At the mTASK level, Zn$_3$BeSTe$_3$ (space group R3m, No. 160) shows a reciprocal of the direction-averaged inverse hole effective mass of 0.380 mₑ.

At the MACE-MPA-0 (machine-learned potential) level, CaAs$_2$ (calcium arsenide) (space group P2$_1$/m, No. 11) shows a lowest q = 0 optical phonon frequency ν$_{opt}$ (minus sign if imaginary) of 61.92 1/cm.

At the r2SCAN meta-GGA level, In$_3$Hg$_2$CdSb$_3$Se$_3$ (space group Cm, No. 8) (remark: without LO-TO splitting) shows an ω$_{max}$(Γ) of 198 1/cm.

According to r2SCAN+D3(BJ)-ATM, Mg4S3O5 (space group R3) has a formation energy of -1.61 eV atom⁻¹.